We ran LC-ωPBE-D3(BJ)/SMD//B3LYP-D4 on Si(OH)F2–CH3 + NH2O⁻(aq) (Si–C cleavage, low-k SiCOH cluster model) (3 further explicit waters, etchant at 1 mol/L, associative path) (remark: this method missed its lab check) and found that its largest free energy barrier at 25 °C measured from the reactants or any preceding on- or off-pathway minimum is 123.5 kJ mol⁻¹ and its log10 k (Eyring, per bond, k in s⁻¹, 25 °C, 1 M etchant) is -8.8.
When the Zr(OSiH3)2(OH)-OSiH3 + HF2⁻ reaction in water (Zr–O bond breaking, Zr silicate cluster model) (3 further explicit waters, etchant at 1 mol/L, an alternative to the lowest path found, a path on which the metal first binds the new group) is calculated with r2SCAN-D4/SMD//B3LYP-D4 (remark: this method missed its lab check; the metal has fewer neighbors than in many solids, so may react far more easily than its film; the metal may hold too few waters; ωB97M-V's barriers on metals are below measured ones; forms with a further bridge, which can be much lower, were left out), the Gibbs energy of activation at 25 °C taken as the largest increase from the reactants or any preceding minimum is 73.9 kJ mol⁻¹.
We ran ωB97M-V/C-PCM//B3LYP-D4 on the Si-Sn oxidation reaction of SiH3-SnH3 (a molecular model of SiGeSn) with aqueous peroxyacetic acid (3 further explicit waters, etchant at 1 mol/L, an alternative to the lowest path found, one-step oxidation) (remark: this method missed its lab check) and found that its Gibbs energy of activation at 25 °C taken as the largest increase from the reactants or any preceding minimum is 117.1 kJ mol⁻¹.
We ran PBE0-D3(BJ)/SMD//B3LYP-D4 on Ge-Si bond oxidation by H2O2 + F⁻ (aqueous, SiGe cluster model GeH(SiH3)2-SiH3) (3 further explicit waters, etchant at 1 mol/L, its parts already together, a second alternative to the lowest path found, multistep oxidation) (remark: this method missed its lab check; ωB97M-V's barriers for Ge and SiGe are far above those from measured etch rates) and found that its Gibbs energy of activation at 25 °C taken as the largest increase from the reactants or any preceding minimum is 88.5 kJ mol⁻¹.
When the aqueous cleavage of the Al-O bond of [Al(OH)3-OSi(OH)3]⁻ (a cluster model of a silicate of Al) by HF with H3O⁺ (3 further explicit waters, etchant at 1 mol/L, its parts already together, a path on which the metal first binds the new group) is calculated with ωB97M-V/C-PCM//B3LYP-D4 (remark: this method missed its lab check; the metal has fewer neighbors than in many solids, so may react far more easily than its film; the metal may hold too few waters; ωB97M-V's barriers on metals are below measured ones; forms with a further bridge, which can be much lower, were left out), the Gibbs energy of activation at 25 °C taken as the largest increase from the reactants or any preceding minimum is 46.2 kJ mol⁻¹ and the log10 of the per-bond transition state theory rate in s⁻¹ at 25 °C with 1 M preformed etchant complex is 4.7.
We ran LC-ωPBE-D3(BJ)/SMD//B3LYP-D4 on Ge–Ge bond scission by HF2⁻ in water for the germanium model cluster GeH2(GeH3)–GeH3 (4 further explicit waters, etchant at 1 mol/L, direct path with no adduct) (remark: this method missed its lab check; rough, as its top isn't a saddle; ωB97M-V's barriers for Ge and SiGe are far above those from measured etch rates) and found that its Gibbs energy of activation at 25 °C taken as the largest increase from the reactants or any preceding minimum is 161.3 kJ mol⁻¹ and its log10 k (Eyring, per bond, k in s⁻¹, 25 °C, 1 M etchant) is -15.5.
We ran ωB97M-V/C-PCM//B3LYP-D4 on oxidation of the Ge-Ge bond of cluster-model germanium, GeH(GeH3)2-GeH3, by peracetic acid (PAA) with added HF in water (3 further explicit waters, etchant at 1 mol/L, its parts already together, one-step oxidation) (remark: this method missed its lab check; B3LYP-D4 and ωB97M-V disagree, so the saddle may be misplaced; probably too high, as this functional overestimates saddles with a long O-O bond; ωB97M-V's barriers for Ge and SiGe are far above those from measured etch rates) and found that its Gibbs energy of activation at 25 °C taken as the largest increase from the reactants or any preceding minimum is 159.6 kJ mol⁻¹ and its log10 of the per-bond transition state theory rate in s⁻¹ at 25 °C with 1 M preformed etchant complex is -15.2.
When HF2⁻-induced cleavage of the Si-C bond of SiF3-CH2NH2 in water (cluster model of an as-deposited or plasma-treated low-k film) (3 further explicit waters, etchant at 1 mol/L, associative path) is calculated with ωB97M-V/SMD//B3LYP-D4 (remark: this method missed its lab check), the Gibbs energy of activation at 25 °C taken as the largest increase from the reactants or any preceding minimum is 122.4 kJ mol⁻¹, the log10 k (Eyring, per bond, k in s⁻¹, 25 °C, 1 M etchant) is -8.7 and the log_10 of the per-bond second-order Eyring rate constant (M⁻¹ s⁻¹) at 25 °C in the dilute limit is 5.8.
We ran PBE0-D3(BJ)/SMD//B3LYP-D4 on the aqueous cleavage of the Si-H bond of Si(OSiH3)2(SiH3)-H (a cluster model of silicon's native oxide) by water (helped by H3PO4) (3 further explicit waters, etchant at 1 mol/L, an alternative to the lowest path found, associative path) (remark: this method missed its lab check) and found that its Gibbs energy of activation at 25 °C taken as the largest increase from the reactants or any preceding minimum is 93.2 kJ mol⁻¹.
When the cleavage of the Ge-O bond in GeF3-OSi(OH)3 (a model cluster for Ge silicate) by aqueous HF (3 further explicit waters, etchant at 1 mol/L, a second alternative to the lowest path found, associative path) is calculated with LC-ωPBE-D3(BJ)/SMD//B3LYP-D4 (remark: this method missed its lab check; rough, as a constrained structure stands in for a saddle), the Gibbs energy of activation at 25 °C taken as the largest increase from the reactants or any preceding minimum is 42.0 kJ mol⁻¹.
When HF cleavage of the Si-O bond in Si(C6H5)(OH)2-OSiH3, a cluster model of a low-k film or silane monolayer, in aqueous solution (3 further explicit waters, etchant at 1 mol/L, associative path) is calculated with LC-ωPBE-D3(BJ)/SMD//B3LYP-D4 (remark: this method missed its lab check), the Gibbs energy of activation at 25 °C taken as the largest increase from the reactants or any preceding minimum is 53.9 kJ mol⁻¹ and the log10 k (Eyring, per bond, k in s⁻¹, 25 °C, 1 M etchant) is 3.3.
When Si-O bond cleavage of SiF2-O in ring SiF2O(SiH2O) (strained-SiO2 cluster model) by H2O with H3PO4 assistance, in aqueous solution (3 further explicit waters, etchant at 1 mol/L, associative path) is calculated with ωB97M-V/C-PCM//B3LYP-D4 (remark: this method missed its lab check; rough, as its top isn't a saddle), the Gibbs energy of activation at 25 °C taken as the largest increase from the reactants or any preceding minimum is 29.3 kJ mol⁻¹ and the log10 k (Eyring, per bond, k in s⁻¹, 25 °C, 1 M etchant) is 7.7.
We ran r2SCAN-D4/SMD//B3LYP-D4 on the aqueous cleavage of the Si-O bond of Si(CH3)(OH)2-OSi(OH)3 (a cluster model of a low-k organosilicate) by water (helped by NH3) (3 further explicit waters, etchant at 1 mol/L, associative path) (remark: this method missed its lab check) and found that its Gibbs energy of activation at 25 °C taken as the largest increase from the reactants or any preceding minimum is 71.5 kJ mol⁻¹ and its log10 k (Eyring, per bond, k in s⁻¹, 25 °C, 1 M etchant) is 0.3.
We ran PBE0-D3(BJ)/SMD//B3LYP-D4 on the aqueous oxidation of the Si-C bond of Si(OSiH3)(OH)2-CH3 (a cluster model of a low-k organosilicate) by H2SO5 (3 further explicit waters, etchant at 1 mol/L, its parts already together, multistep oxidation) (remark: this method missed its lab check) and found that its Gibbs energy of activation at 25 °C taken as the largest increase from the reactants or any preceding minimum is 132.4 kJ mol⁻¹ and its log10 of the per-bond transition state theory rate in s⁻¹ at 25 °C with 1 M preformed etchant complex is -10.4.
When cleavage of the B-N bond of the cluster B(NH2)2-NHB(NH2)2 (BN model) by water with H3PO4 participating, in aqueous media (3 further explicit waters, etchant at 1 mol/L, a second alternative to the lowest path found, associative path) is calculated with ωB97M-V/SMD//B3LYP-D4 (remark: this method missed its lab check), the Gibbs energy of activation at 25 °C taken as the largest increase from the reactants or any preceding minimum is 70.5 kJ mol⁻¹.
We ran ωB97M-V/SMD//B3LYP-D4 on the aqueous oxidation of the Si-C bond of Si(OH)2F-CH3 (a cluster model of a low-k organosilicate) by H2SO5 (3 further explicit waters, etchant at 1 mol/L, its parts already together, an alternative to the lowest path found, multistep oxidation) (remark: this method missed its lab check; probably too high, as this functional overestimates saddles with a long O-O bond) and found that its Gibbs energy of activation at 25 °C taken as the largest increase from the reactants or any preceding minimum is 149.6 kJ mol⁻¹.
We ran r2SCAN-D4/SMD//B3LYP-D4 on the aqueous cleavage of the Si-C bond of Si(OH)3-CH3 (a cluster model of a low-k organosilicate) by HF (4 further explicit waters, etchant at 1 mol/L, associative path) (remark: this method missed its lab check) and found that its Gibbs energy of activation at 25 °C taken as the largest increase from the reactants or any preceding minimum is 150.8 kJ mol⁻¹ and its log10 k (Eyring, per bond, k in s⁻¹, 25 °C, 1 M etchant) is -13.6.
When the aqueous cleavage of the Si-N bond of SiCl(OH)2-NHSiH3 (a cluster model of nitride with leftover Cl) by H2F3⁻ (3 further explicit waters, etchant at 1 mol/L, associative path) is calculated with ωB97M-V/C-PCM//B3LYP-D4 (remark: this method missed its lab check; ωB97M-V's Si-N barriers are far below those from measured etch rates), the Gibbs energy of activation at 25 °C taken as the largest increase from the reactants or any preceding minimum is 38.1 kJ mol⁻¹ and the log10 k (Eyring, per bond, k in s⁻¹, 25 °C, 1 M etchant) is 6.1.
When the reaction of the HF2⁻ anion with SiF3–N(CH3)SiH3 (model compound for SiCN) that cleaves the Si–N linkage in water (3 further explicit waters, etchant at 1 mol/L, an alternative to the lowest path found, associative path) is calculated with PBE0-D3(BJ)/SMD//B3LYP-D4 (remark: this method missed its lab check; ωB97M-V's Si-N barriers are far below those from measured etch rates), the Gibbs energy of activation at 25 °C taken as the largest increase from the reactants or any preceding minimum is 46.1 kJ mol⁻¹.
We ran PBE0-D3(BJ)/SMD//B3LYP-D4 on H3O⁺-assisted hydrolysis of Si(GeH3)2(OH)–GeH3 (a cluster mimicking SiGe) at the Si–Ge bond in water (3 further explicit waters, etchant at 1 mol/L, an alternative to the lowest path found, associative path) (remark: this method missed its lab check; probably too high, as the hydronium must stay beside the bond; ωB97M-V's barriers for Ge and SiGe are far above those from measured etch rates) and found that its Gibbs energy of activation at 25 °C taken as the largest increase from the reactants or any preceding minimum is 146.8 kJ mol⁻¹.
We ran ωB97M-V/SMD//B3LYP-D4 on Si-F acid hydrolysis of Si(SiH3)3-F with H3O⁺ (halogen-etched Si cluster model, aqueous) (6 further explicit waters, etchant at 1 mol/L, direct path with no adduct) (remark: this method missed its lab check; probably too high, as the hydronium must stay beside the bond) and found that its Gibbs energy of activation at 25 °C taken as the largest increase from the reactants or any preceding minimum is 58.1 kJ mol⁻¹, its log10 k (Eyring, per bond, k in s⁻¹, 25 °C, 1 M etchant) is 2.6 and its log_10 of the per-bond second-order Eyring rate constant (M⁻¹ s⁻¹) at 25 °C in the dilute limit is 2.6.
When the aqueous cleavage of the Si-N bond of Si(OH)3-NHSi(NH2)3 (a cluster model of silicon nitride) by water (3 further explicit waters, in pure water, an alternative to the lowest path found, associative path) is calculated with PBE0-D3(BJ)/SMD//B3LYP-D4 (remark: this method missed its lab check; ωB97M-V's Si-N barriers are far below those from measured etch rates), the Gibbs energy of activation at 25 °C taken as the largest increase from the reactants or any preceding minimum is 77.8 kJ mol⁻¹.
We ran r2SCAN-D4/SMD//B3LYP-D4 on the aqueous cleavage of the Si-O bond of Si(CH3)F2-OSiH3 (a cluster model of a low-k organosilicate) by HF (3 further explicit waters, etchant at 1 mol/L, an alternative to the lowest path found, associative path) (remark: this method missed its lab check) and found that its Gibbs energy of activation at 25 °C taken as the largest increase from the reactants or any preceding minimum is 48.6 kJ mol⁻¹.
We ran r2SCAN-D4/SMD//B3LYP-D4 on the aqueous oxidation of the Si-Si bond of SiH(SiH3)(OH)-SiH3 (a cluster model of silicon) by H2O2 with F⁻ (3 further explicit waters, etchant at 1 mol/L, its parts already together, multistep oxidation) (remark: this method missed its lab check) and found that its Gibbs energy of activation at 25 °C taken as the largest increase from the reactants or any preceding minimum is 61.4 kJ mol⁻¹ and its log10 of the per-bond transition state theory rate in s⁻¹ at 25 °C with 1 M preformed etchant complex is 2.0.
We ran ωB97M-V/SMD//B3LYP-D4 on the oxidation of the germanium model compound Ge(GeH3)(OH)F–GeH3 at its Ge–Ge bond with AcOOH in water (3 further explicit waters, etchant at 1 mol/L, multistep oxidation) (remark: this method missed its lab check; B3LYP-D4 and ωB97M-V disagree, so the saddle may be misplaced; probably too high, as this functional overestimates saddles with a long O-O bond; ωB97M-V's barriers for Ge and SiGe are far above those from measured etch rates) and found that its Gibbs energy of activation at 25 °C taken as the largest increase from the reactants or any preceding minimum is 105.5 kJ mol⁻¹, its log10 k (Eyring, per bond, k in s⁻¹, 25 °C, 1 M etchant) is -5.7 and its log_10 of the per-bond second-order Eyring rate constant (M⁻¹ s⁻¹) at 25 °C in the dilute limit is -5.7.
We ran r2SCAN-D4/SMD//B3LYP-D4 on the reaction in which H2SO5 in water oxidizes the silicon–germanium bond of the SiGe model cluster SiH(GeH3)(OH)-GeH3 (3 further explicit waters, etchant at 1 mol/L, its parts already together, multistep oxidation) (remark: this method missed its lab check; ωB97M-V's barriers for Ge and SiGe are far above those from measured etch rates) and found that its Gibbs energy of activation at 25 °C taken as the largest increase from the reactants or any preceding minimum is 67.4 kJ mol⁻¹ and its log10 of the per-bond transition state theory rate in s⁻¹ at 25 °C with 1 M preformed etchant complex is 1.0.
When the aqueous cleavage of the Zn-O bond of Zn(OH)(H2O)2-OZn(OH)(H2O)2 (a cluster model of an oxide of In, Ga, Zn or Sn, such as IGZO or ITO) by water (helped by NH3) (3 further explicit waters, etchant at 1 mol/L, hydrolysis) is calculated with r2SCAN-D4/SMD//B3LYP-D4 (remark: this method missed its lab check; the metal has fewer neighbors than in many solids, so may react far more easily than its film; the metal may hold too few waters; ωB97M-V's barriers on metals are below measured ones; forms with a further bridge, which can be much lower, were left out), the largest free energy barrier at 25 °C measured from the reactants or any preceding on- or off-pathway minimum is 55.0 kJ mol⁻¹ and the log10 k (Eyring, per bond, k in s⁻¹, 25 °C, 1 M etchant) is 3.2.
When the aqueous cleavage of the Ge-O bond of Ge(OH)3-OGe(OH)3 (a cluster model of GeO2) by water (1 further explicit water, in pure water, associative path) is calculated with ωB97M-V/SMD//B3LYP-D4 (remark: this method missed its lab check), the Gibbs energy of activation at 25 °C taken as the largest increase from the reactants or any preceding minimum is 71.4 kJ mol⁻¹ and the log10 of the Eyring rate constant per bond (s⁻¹) in pure water at 25 °C is 0.3.
When Si–H bond scission by NH2O⁻(aq) in the SiGe model cluster SiH(GeH3)2–H (3 further explicit waters, etchant at 1 mol/L, an alternative to the lowest path found, associative path) is calculated with ωB97M-V/SMD//B3LYP-D4 (remark: this method missed its lab check; rough, as a constrained structure stands in for a saddle), the Gibbs energy of activation at 25 °C taken as the largest increase from the reactants or any preceding minimum is 81.7 kJ mol⁻¹.
We ran ωB97M-V/C-PCM//B3LYP-D4 on Si–Ge bond cleavage in SiH2(OH)-GeH3 (a cluster model of SiGe) by HF together with H3O⁺ in aqueous solution (3 further explicit waters, etchant at 1 mol/L, its parts already together, associative path) (remark: this method missed its lab check; ωB97M-V's barriers for Ge and SiGe are far above those from measured etch rates) and found that its Gibbs energy of activation at 25 °C taken as the largest increase from the reactants or any preceding minimum is 103.8 kJ mol⁻¹ and its log10 of the per-bond transition state theory rate in s⁻¹ at 25 °C with 1 M preformed etchant complex is -5.4.
We ran r2SCAN-D4/SMD//B3LYP-D4 on Si–Ge bond cleavage in SiH(GeH3)(OH)-GeH3 (a cluster model of SiGe) by HF together with H3O⁺ in aqueous solution (3 further explicit waters, etchant at 1 mol/L, its parts already together, associative path) (remark: this method missed its lab check; ωB97M-V's barriers for Ge and SiGe are far above those from measured etch rates) and found that its Gibbs energy of activation at 25 °C taken as the largest increase from the reactants or any preceding minimum is 93.5 kJ mol⁻¹ and its log10 of the per-bond transition state theory rate in s⁻¹ at 25 °C with 1 M preformed etchant complex is -3.6.
We ran PBE0-D3(BJ)/SMD//B3LYP-D4 on the aqueous cleavage of the Si-O bond of Si(CH3)2-O in the ring Si(CH3)2O(SiH2O)3 (a cluster model of a low-k organosilicate) by acid hydrolysis with H3O⁺ (3 further explicit waters, etchant at 1 mol/L, an alternative to the lowest path found, direct path with no adduct) (remark: this method missed its lab check; probably too high, as the hydronium must stay beside the bond) and found that its Gibbs energy of activation at 25 °C taken as the largest increase from the reactants or any preceding minimum is 105.4 kJ mol⁻¹.